Computed values

Formula & Space group & Case & Functional & Remark & Result \\
\hline
monoclinic HfO2 & P21/c & Y on Hf's site, charge +1, spin 1, about C1 symmetry, nucleus: O with 3 Hf at 2.05 to 2.16 Å, 2.67 Å from the atom with the most spin & PBEsol on HSE06 geometries & a lower, rearranged state exists & isotropic hyperfine interaction with the oxygen-17 nucleus -3.02 MHz; b(¹⁷O) in A∥ = a + 2b -5.72 MHz; C_Q(¹⁷O) 0.96 MHz; integrated spin magnetization in the atom's Voronoi volume 0.083 electrons \\
wurtzite ZnO & P63mc & vacancy of Zn next to interstitial H, charge +1, spin 1, about Cs symmetry, nucleus: O with 4 Zn at 1.95 to 1.98 Å, 3.04 Å from the atom with the most spin, mean of 2 alike & HSE06 & - & isotropic hyperfine interaction with the oxygen-17 nucleus -1.88 MHz; b(¹⁷O) in A∥ = a + 2b -3.00 MHz; C_Q(¹⁷O) -0.67 MHz; asymmetry of the EFG tensor 0.27; integrated spin magnetization in the atom's Voronoi volume 0.032 electrons; atomic s spin population ρ_s (PAW sphere) 0.001 electrons \\
α-quartz SiO2 & P3221 & interstitial H, charge 0, spin 1/2, about C2 symmetry, nucleus: O with 2 Si at 1.61 Å, 2.36 Å from the atom with the most spin, mean of 2 alike & PBEsol on HSE06 geometries & this charge is never the stable one & isotropic hyperfine interaction with the oxygen-17 nucleus -15.1 MHz; b(¹⁷O) in A∥ = a + 2b -4.50 MHz; C_Q(¹⁷O) -5.15 MHz; integrated spin magnetization in the atom's Voronoi volume 0.026 electrons \\
indium gallium zinc oxide & P2/m & selenium replacing oxygen, Ga and Zn ordered in rows, charge +3, spin 1/2, on the O site with 1 Ga and 3 In at a mean 2.15 Å, about C1 symmetry, nucleus: O with 1 Zn at 2.00 Å, 2 In at 2.18 to 2.19 Å and 1 Se at 2.28 Å, 2.28 Å from the atom with the most spin & HSE06 & this charge is never the stable one & isotropic hyperfine interaction with the oxygen-17 nucleus -112 MHz; b(¹⁷O) in A∥ = a + 2b -52.3 MHz; C_Q(¹⁷O) -4.64 MHz; asymmetry of the EFG tensor 0.34; integrated spin magnetization in the atom's Voronoi volume 0.325 electrons; atomic s spin population ρ_s (PAW sphere) 0.015 electrons \\
zircon-type hafnium(IV) silicate & - & vacant silicon site, charge -3, spin 1/2, about Cs symmetry, nucleus: O with 2 Hf at 1.91 to 1.97 Å, 2.6 Å from the atom with the most spin & PBEsol on HSE06 geometries & this charge is never the stable one & isotropic hyperfine interaction with the oxygen-17 nucleus -6.95 MHz; b(¹⁷O) in A∥ = a + 2b -5.13 MHz; C_Q(¹⁷O) 1.97 MHz; integrated spin magnetization in the atom's Voronoi volume 0.030 electrons \\
ordered Hf0.5Zr0.5O2 & Pc & gallium replacing hafnium, polar orthorhombic phase, Hf and Zr in alternate (001) planes, charge +1, spin 1, about C1 symmetry, nucleus: O with 1 Hf at 2.02 Å, 1 Zr at 2.12 Å and 1 O at 2.26 Å, 2.86 Å from the atom with the most spin & HSE06 & a lower, rearranged state exists & isotropic hyperfine interaction with the oxygen-17 nucleus -22.0 MHz; b(¹⁷O) in A∥ = a + 2b -47.0 MHz; C_Q(¹⁷O) -10.2 MHz; asymmetry of the EFG tensor 0.30; integrated spin magnetization in the atom's Voronoi volume 0.593 electrons; atomic s spin population ρ_s (PAW sphere) 0.010 electrons \\
sapphire (aluminum(III) oxide) & - & carbon replacing oxygen, charge 0, spin 1, about C2 symmetry, nucleus: O with 4 Al at 1.86 to 1.95 Å, 2.91 Å from the atom with the most spin, mean of 2 alike & DD-PBE0 on HSE06 geometries & - & isotropic hyperfine interaction with the oxygen-17 nucleus -2.97 MHz; b(¹⁷O) in A∥ = a + 2b -1.28 MHz; C_Q(¹⁷O) 2.36 MHz; integrated spin magnetization in the atom's Voronoi volume 0.012 electrons \\
disilicon dinitride oxide & Cmc2_1 & vacancy–boron defect pair (Va_O–B_Si), charge 0, spin 1/2, about C1 symmetry, nucleus: O with 2 Si at 1.62 Å, 4.21 Å from the atom with the most spin & DD-PBE0 on HSE06 geometries & - & isotropic hyperfine interaction with the oxygen-17 nucleus -3.21 MHz; b(¹⁷O) in A∥ = a + 2b -0.70 MHz; C_Q(¹⁷O) -5.40 MHz; integrated spin magnetization in the atom's Voronoi volume 0.004 electrons \\
β-gallium sesquioxide & C2/m & vacancy–germanium defect pair (Va_Ga–Ge_Ga), charge -1, spin 1/2, on the Ga site with 4 O at a mean 1.84 Å and the Ga site with 4 O at a mean 1.84 Å, about Cs symmetry, nucleus: O with 4 Ga at 1.87 to 2.12 Å, 2.56 Å from the atom with the most spin, mean of 2 alike & DD-PBE0 on HSE06 geometries & this charge is never the stable one & isotropic hyperfine interaction with the oxygen-17 nucleus -7.30 MHz; b(¹⁷O) in A∥ = a + 2b -7.30 MHz; C_Q(¹⁷O) -2.29 MHz; integrated spin magnetization in the atom's Voronoi volume 0.038 electrons \\